[an optimally tuned hybrid (PBE-based)] CuAlS2 (copper aluminum disulfide) in #26: optimally tuned αSR = 25.9 %, mean-square spread of the Wannier orbital chosen for optimal tuning = 3.29 Å²